Relaxed structures from a DFT study of the In vacancy at the In core of the 90° Shockley partial in InP (F-43m)

They can include metastable forms and reference structures, such as a clean host or a free molecule. Learned potentials proposed many of the starting structures, and made any amorphous part.

The defect in the dipole's cell (In287P288, charge +1), relaxed in r2SCAN:
575
Lattice="20.4103 -20.5032 0.021 22.9027 20.5032 -0.0398 0 0 16.707" pbc="T T T"
In 23.633 -16.651 0.017
P 16.281 -14.086 0.017
In 18.703 -13.235 0.015
P 11.419 -10.66 0.037
P 18.677 -10.673 0.011
In 13.845 -9.796 0.007
P 21.142 -7.257 0.002
In 16.344 -6.393 0.002
In 30.709 -6.427 0.015
In 9 -6.307 0.045
P 30.788 -3.86 0.004
P 37.704 -3.929 0
In 11.457 -3.192 0.027
In 3.994 -2.961 0.03
In 1.164 0.437 0
P 36.882 2.94 -0.001
In 39.298 3.857 -0.021
P 17.39 6.389 -0.015
P 24.593 6.432 -0.011
P 31.879 6.368 0.044
In 19.788 7.256 -0.017
In 27.016 7.286 0.001
In 34.305 7.255 0.003
P 19.828 9.813 -0.003
P 27.068 9.854 -0.001
In 15.043 10.619 0.019
In 22.225 10.689 -0.011
In 29.49 10.722 0.018
P 22.192 13.251 -0.012
P 29.484 13.302 0.005
In 17.398 14.024 -0.007
In 24.598 14.114 -0.012
P 24.484 16.673 -0.025
In 19.65 17.497 -0.026
P 8.949 -3.691 0.062
P 3.609 -0.421 0.06
In 14.198 0.473 0.117
In 31.86 3.786 0.115
P 15.012 13.169 0.08
In 33.192 -3.084 0.288
In 8.68 0.466 0.281
P 33.939 -0.611 0.906
In 11.491 0.39 1.269
P 36.014 -0.626 1.748
P 11.402 2.946 1.94
P 29.458 -10.704 2.047
P 30.044 -0.49 2.002
P 15.725 -0.409 2.029
P 22.912 -0.418 2.046
In 25.361 0.452 1.984
In 40.874 0.453 2.042
In 6.754 3.917 2.036
In 13.742 3.89 2.016
In 9.077 7.25 1.978
P 22.879 20.069 2.043
P 17.632 -17.502 2.097
In 20.043 -16.644 2.101
P 19.915 -14.09 2.1
P 27.081 -14.045 2.058
In 15.031 -13.263 2.108
In 22.321 -13.235 2.093
P 15.036 -10.68 2.105
P 22.287 -10.677 2.089
In 31.862 -9.905 2.069
In 10.21 -9.766 2.13
In 17.467 -9.823 2.103
In 24.684 -9.81 2.083
P 31.851 -7.366 2.08
P 17.522 -7.254 2.105
P 24.723 -7.255 2.081
P 10.236 -7.173 2.132
In 12.694 -6.374 2.086
In 19.95 -6.4 2.092
In 27.124 -6.414 2.075
P 27.229 -3.855 2.069
P 5.255 -3.801 2.127
P 12.822 -3.79 2.078
P 20.098 -3.839 2.093
In 36.522 -3.141 2.103
In 22.522 -2.962 2.073
In 29.626 -3.034 2.088
In 15.32 -2.924 2.073
In 4.812 0.446 2.147
In 18.138 0.426 2.062
P 4.396 2.987 2.083
P 18.45 2.973 2.054
P 25.689 2.999 2.054
In 35.545 3.723 2.086
In 28.148 3.83 2.07
In 20.853 3.85 2.061
P 35.507 6.322 2.079
P 13.82 6.43 2.054
P 20.98 6.407 2.071
P 28.233 6.399 2.082
In 16.221 7.242 2.076
In 30.668 7.243 2.136
In 23.385 7.282 2.076
P 16.239 9.791 2.102
P 23.433 9.842 2.079
P 30.702 9.829 2.106
In 18.629 10.655 2.086
In 25.845 10.706 2.085
P 18.591 13.211 2.091
P 25.825 13.269 2.08
In 20.977 14.088 2.077
In 28.24 14.143 2.098
P 20.853 16.647 2.063
In 23.241 17.519 2.059
In 34.232 -6.542 2.214
In 7.663 -2.863 2.209
P 7.26 -0.342 2.274
P 33.03 2.89 2.252
P 34.173 -4.003 2.407
In 32.35 0.42 2.648
P 12.18 -0.405 3.751
In 28.817 0.432 4.035
In 37.104 0.431 3.999
In 10.253 3.91 4.036
In 28.258 -9.875 4.137
P 26.426 -0.43 4.123
P 39.591 -0.43 4.066
In 14.578 0.402 4.14
In 21.723 0.441 4.149
P 14.893 2.965 4.093
P 22.05 2.99 4.143
P 7.856 3.109 4.145
In 17.281 3.828 4.145
In 39.295 3.845 4.14
In 24.475 3.858 4.143
P 10.254 6.457 4.077
In 12.646 7.277 4.138
In 19.651 17.531 4.139
P 21.229 -17.515 4.192
In 23.625 -16.651 4.189
P 16.276 -14.096 4.194
P 23.508 -14.098 4.181
In 18.699 -13.243 4.188
In 25.899 -13.237 4.165
P 11.419 -10.678 4.21
P 18.678 -10.682 4.187
P 25.856 -10.687 4.166
In 13.84 -9.788 4.199
In 21.093 -9.825 4.179
P 21.141 -7.265 4.176
P 28.256 -7.331 4.157
P 13.881 -7.206 4.204
In 30.668 -6.59 4.174
In 16.326 -6.366 4.193
In 23.547 -6.394 4.168
In 9.026 -6.243 4.226
P 30.647 -4.066 4.159
P 37.716 -3.9 4.204
P 16.442 -3.802 4.205
P 23.685 -3.838 4.162
P 9.062 -3.64 4.245
In 3.953 -2.977 4.202
In 18.903 -2.962 4.179
In 26.091 -2.979 4.155
In 11.608 -2.855 4.161
P 3.555 -0.436 4.191
P 19.274 -0.421 4.185
In 1.148 0.439 4.166
P 29.345 2.953 4.181
P 36.854 2.975 4.156
P 17.393 6.386 4.163
P 24.598 6.421 4.156
P 31.872 6.356 4.249
In 34.305 7.236 4.174
In 19.789 7.25 4.162
In 27.02 7.282 4.166
P 12.643 9.818 4.154
P 19.826 9.806 4.17
P 27.073 9.852 4.169
In 15.051 10.611 4.197
In 22.221 10.681 4.169
In 29.495 10.731 4.187
P 22.182 13.24 4.165
P 29.509 13.313 4.177
In 17.401 14.046 4.184
In 24.583 14.1 4.165
P 24.453 16.656 4.153
In 31.842 3.774 4.335
P 15.034 13.151 4.256
In 8.291 0.588 4.434
In 32.933 -3.121 4.486
P 32.252 -0.629 5.127
In 10.794 0.595 5.621
P 30.17 -0.626 5.945
P 36.14 -0.494 6.146
P 11.422 3.038 6.115
P 29.453 -10.672 6.233
In 29.589 -3.123 6.233
P 22.899 -0.422 6.243
In 40.839 0.438 6.165
In 25.319 0.465 6.234
P 18.462 2.976 6.233
P 25.665 3.009 6.243
In 20.869 3.843 6.234
In 13.806 3.868 6.192
In 28.11 3.857 6.241
P 13.829 6.421 6.214
P 20.988 6.403 6.247
In 9.062 7.286 6.171
In 23.392 7.27 6.246
P 20.848 16.661 6.233
In 23.237 17.531 6.239
P 22.876 20.083 6.221
P 17.605 -17.512 6.274
In 20.023 -16.656 6.28
P 19.906 -14.099 6.28
P 27.078 -14.052 6.267
In 15.073 -13.219 6.288
In 22.314 -13.244 6.272
P 22.282 -10.686 6.269
P 15.054 -10.649 6.29
In 31.858 -9.872 6.266
In 10.213 -9.769 6.298
In 17.483 -9.81 6.276
In 24.681 -9.822 6.254
P 24.712 -7.268 6.257
P 31.853 -7.332 6.286
P 10.232 -7.181 6.304
P 17.533 -7.249 6.271
In 19.958 -6.396 6.265
In 27.117 -6.448 6.25
In 12.666 -6.295 6.293
P 27.195 -3.892 6.253
P 5.204 -3.845 6.284
P 20.104 -3.839 6.257
P 12.74 -3.712 6.307
In 22.526 -2.965 6.252
In 36.52 -3.044 6.278
In 7.608 -2.921 6.306
In 15.24 -2.904 6.303
In 4.607 0.434 6.329
In 18.056 0.437 6.278
P 4.374 2.99 6.266
In 35.64 3.847 6.287
In 6.741 3.905 6.253
P 28.22 6.418 6.263
P 35.556 6.409 6.266
In 16.225 7.252 6.253
In 30.654 7.266 6.313
P 16.244 9.8 6.285
P 23.43 9.83 6.255
P 30.697 9.841 6.282
In 18.637 10.654 6.259
In 25.841 10.685 6.257
P 18.602 13.206 6.264
P 25.804 13.245 6.253
In 20.981 14.101 6.251
In 28.216 14.106 6.257
In 34.245 -6.525 6.359
P 6.964 -0.442 6.382
P 15.583 -0.363 6.361
P 33.217 2.944 6.435
P 34.201 -3.979 6.482
In 33.852 0.467 6.822
P 10.555 -0.435 7.99
P 26.617 -0.421 8.248
In 29.111 0.442 8.186
In 37.378 0.408 8.184
In 10.276 3.938 8.186
In 25.896 -13.193 8.344
P 25.878 -10.645 8.345
In 28.282 -9.814 8.324
P 28.31 -7.26 8.342
In 23.553 -6.389 8.347
P 16.476 -3.829 8.349
P 23.696 -3.827 8.341
In 18.923 -2.974 8.348
In 26.104 -2.954 8.334
In 11.274 -2.884 8.29
P 19.295 -0.434 8.334
P 39.772 -0.443 8.305
In 21.714 0.448 8.321
P 7.933 2.994 8.309
P 22.048 2.994 8.331
P 29.378 2.984 8.309
P 14.992 3.109 8.299
In 17.368 3.907 8.326
In 24.469 3.869 8.333
In 39.3 3.855 8.341
P 17.438 6.449 8.339
P 24.588 6.425 8.344
P 10.249 6.474 8.258
In 12.654 7.269 8.295
In 19.829 7.29 8.338
P 12.653 9.807 8.321
In 22.239 10.702 8.343
P 22.192 13.26 8.342
In 17.404 14.035 8.348
In 24.595 14.115 8.342
P 24.468 16.672 8.33
In 19.656 17.503 8.332
P 21.223 -17.517 8.372
In 23.617 -16.65 8.372
P 16.284 -14.088 8.378
P 23.514 -14.092 8.363
In 18.706 -13.236 8.372
P 11.417 -10.66 8.392
P 18.68 -10.673 8.367
In 13.837 -9.773 8.379
In 21.096 -9.818 8.358
P 21.144 -7.256 8.355
P 13.883 -7.192 8.372
In 8.951 -6.359 8.392
In 16.333 -6.384 8.36
In 30.712 -6.429 8.366
P 30.791 -3.861 8.357
P 37.709 -3.92 8.356
P 8.863 -3.803 8.399
In 3.975 -2.966 8.38
In 1.134 0.434 8.393
In 8.192 0.425 8.414
P 36.883 2.941 8.357
P 31.878 6.366 8.399
In 27.009 7.27 8.355
In 34.304 7.256 8.358
P 19.844 9.84 8.35
P 27.051 9.833 8.353
In 15.048 10.638 8.372
In 29.47 10.689 8.372
P 15.016 13.186 8.435
P 29.444 13.253 8.354
P 3.568 -0.427 8.481
In 14.516 0.602 8.516
In 31.859 3.785 8.468
In 33.195 -3.084 8.64
P 33.94 -0.61 9.259
In 12.01 0.67 9.731
P 36.013 -0.624 10.104
In 25.362 0.454 10.336
P 11.412 3.105 10.277
In 13.782 3.975 10.347
In 9.061 7.296 10.348
P 27.086 -14.058 10.418
P 22.292 -10.678 10.443
P 29.452 -10.669 10.412
In 31.864 -9.895 10.428
In 24.689 -9.81 10.435
P 31.853 -7.357 10.438
P 24.726 -7.256 10.433
In 19.951 -6.397 10.443
In 27.127 -6.415 10.426
In 12.662 -6.231 10.427
P 27.231 -3.856 10.421
P 20.1 -3.836 10.441
P 12.732 -3.624 10.358
In 22.524 -2.958 10.425
In 29.628 -3.034 10.441
In 15.281 -2.918 10.418
P 30.043 -0.49 10.354
P 22.913 -0.414 10.4
In 40.885 0.453 10.422
P 4.401 2.978 10.434
P 18.485 2.983 10.418
P 25.69 3.001 10.411
In 35.544 3.726 10.442
In 28.149 3.831 10.425
In 6.755 3.9 10.365
In 20.881 3.859 10.425
P 35.506 6.326 10.434
P 20.995 6.416 10.431
P 28.235 6.401 10.438
P 13.842 6.501 10.404
In 16.249 7.279 10.424
In 23.396 7.288 10.434
P 23.438 9.849 10.436
In 18.643 10.674 10.441
In 25.848 10.71 10.44
P 18.599 13.226 10.447
P 25.825 13.274 10.435
In 20.986 14.098 10.435
In 28.24 14.145 10.443
P 20.861 16.655 10.423
In 23.25 17.525 10.424
P 17.638 -17.503 10.459
In 20.051 -16.646 10.468
P 19.919 -14.091 10.458
In 15.029 -13.258 10.464
In 22.325 -13.236 10.451
P 15.037 -10.673 10.462
In 10.217 -9.752 10.484
In 17.468 -9.819 10.455
P 17.523 -7.251 10.454
P 10.24 -7.16 10.475
P 5.245 -3.793 10.479
In 36.524 -3.138 10.459
In 7.663 -2.891 10.516
P 15.819 -0.423 10.481
In 4.851 0.443 10.538
In 18.214 0.43 10.466
In 30.671 7.247 10.492
P 16.252 9.822 10.457
P 30.708 9.832 10.461
P 22.895 20.074 10.454
In 34.234 -6.537 10.571
P 33.029 2.892 10.607
P 7.346 -0.339 10.69
P 34.175 -3.998 10.763
In 32.349 0.422 11
P 12.084 -0.179 12.237
P 39.581 -0.432 12.426
In 28.819 0.434 12.388
In 37.098 0.433 12.354
P 14.902 2.99 12.42
In 10.257 3.983 12.361
P 10.258 6.507 12.444
P 16.278 -14.097 12.544
P 23.515 -14.103 12.539
In 18.701 -13.242 12.541
In 25.903 -13.238 12.521
P 18.681 -10.681 12.537
P 25.858 -10.688 12.521
In 28.254 -9.863 12.507
In 13.834 -9.756 12.54
In 21.095 -9.824 12.53
P 21.145 -7.265 12.526
P 28.254 -7.322 12.518
P 13.871 -7.16 12.517
In 30.668 -6.588 12.532
In 16.33 -6.362 12.542
In 23.549 -6.393 12.519
P 30.646 -4.063 12.514
P 16.445 -3.802 12.536
P 23.688 -3.836 12.512
In 18.91 -2.962 12.526
In 26.094 -2.978 12.507
In 11.564 -2.742 12.487
P 26.429 -0.429 12.476
In 14.602 0.442 12.54
In 21.757 0.445 12.523
P 22.06 2.995 12.513
P 29.346 2.955 12.536
P 36.854 2.977 12.51
P 7.883 3.149 12.504
In 17.297 3.841 12.492
In 39.296 3.844 12.495
In 24.483 3.864 12.504
P 17.397 6.395 12.514
P 24.605 6.428 12.517
In 34.307 7.245 12.529
In 12.66 7.295 12.498
In 19.794 7.258 12.517
In 27.026 7.291 12.522
P 12.647 9.831 12.516
P 19.831 9.814 12.525
P 27.08 9.862 12.524
In 22.228 10.69 12.526
In 29.502 10.745 12.538
P 22.194 13.25 12.523
P 29.519 13.331 12.527
In 17.404 14.047 12.542
In 24.598 14.114 12.524
P 24.48 16.672 12.515
In 19.653 17.531 12.497
P 21.256 -17.516 12.553
In 23.654 -16.656 12.555
P 11.42 -10.664 12.565
In 9.039 -6.236 12.564
P 37.717 -3.899 12.561
P 9.067 -3.624 12.575
In 3.984 -2.963 12.57
P 3.669 -0.412 12.627
P 19.319 -0.425 12.584
In 1.226 0.442 12.557
P 31.875 6.362 12.605
In 15.057 10.616 12.556
P 15.036 13.155 12.614
In 31.843 3.779 12.69
In 32.932 -3.119 12.841
In 8.462 0.701 12.82
P 32.25 -0.628 13.48
P 10.886 0.652 13.914
P 30.168 -0.625 14.298
P 11.338 2.824 14.346
P 36.129 -0.497 14.496
In 40.843 0.441 14.512
In 13.761 3.764 14.531
P 17.613 -17.511 14.625
In 20.034 -16.656 14.631
P 19.907 -14.098 14.631
P 27.087 -14.04 14.625
In 15.072 -13.217 14.632
In 22.314 -13.243 14.625
P 22.28 -10.685 14.621
P 29.456 -10.669 14.599
P 15.055 -10.647 14.62
In 31.861 -9.872 14.63
In 17.485 -9.812 14.624
In 24.678 -9.819 14.606
P 17.537 -7.252 14.617
P 24.71 -7.266 14.61
P 31.852 -7.333 14.645
In 19.962 -6.4 14.615
In 27.113 -6.443 14.609
In 12.681 -6.29 14.62
P 27.193 -3.889 14.608
P 5.274 -3.794 14.65
P 20.11 -3.844 14.604
P 12.767 -3.66 14.601
In 29.587 -3.121 14.588
In 22.532 -2.968 14.604
In 36.516 -3.046 14.632
In 7.684 -2.853 14.637
In 15.292 -2.893 14.643
P 22.923 -0.426 14.61
In 18.05 0.436 14.647
In 25.336 0.468 14.594
P 4.42 2.985 14.628
P 18.44 2.975 14.593
P 25.673 3.013 14.602
In 20.855 3.844 14.596
In 35.638 3.849 14.64
In 6.773 3.922 14.641
In 28.116 3.864 14.597
P 13.787 6.337 14.564
P 20.984 6.404 14.604
P 28.226 6.427 14.618
P 35.556 6.411 14.617
In 16.189 7.203 14.605
In 9.068 7.293 14.55
In 23.391 7.278 14.603
P 16.228 9.761 14.639
P 23.44 9.841 14.61
P 30.703 9.858 14.635
In 18.621 10.633 14.614
In 25.853 10.705 14.613
P 18.598 13.19 14.619
P 25.835 13.271 14.61
In 20.977 14.093 14.606
In 28.251 14.147 14.612
P 20.853 16.656 14.588
In 23.243 17.528 14.596
P 22.881 20.079 14.563
In 10.22 -9.755 14.655
P 10.242 -7.154 14.655
In 34.244 -6.526 14.716
P 15.565 -0.357 14.746
In 4.865 0.447 14.731
In 30.658 7.278 14.668
P 34.198 -3.981 14.837
P 33.216 2.946 14.788
P 7.332 -0.335 14.873
In 33.846 0.468 15.176
In 29.116 0.443 16.542
In 37.37 0.407 16.528
P 26.625 -0.422 16.608
P 39.761 -0.449 16.641
In 10.273 3.832 16.563
P 10.273 6.389 16.591
P 21.236 -17.515 16.719
P 23.514 -14.092 16.712
In 25.891 -13.184 16.698
P 25.874 -10.637 16.697
In 21.093 -9.818 16.71
In 28.281 -9.813 16.686
P 28.308 -7.259 16.699
P 13.897 -7.217 16.693
In 23.551 -6.39 16.701
P 16.489 -3.839 16.698
P 23.696 -3.829 16.696
In 18.935 -2.982 16.697
In 26.103 -2.953 16.69
P 19.301 -0.442 16.685
In 21.719 0.446 16.675
P 7.919 2.966 16.696
P 14.881 2.975 16.655
P 22.045 2.994 16.684
P 29.381 2.985 16.663
In 17.271 3.836 16.679
In 24.468 3.874 16.686
In 12.657 7.234 16.654
P 12.65 9.775 16.675
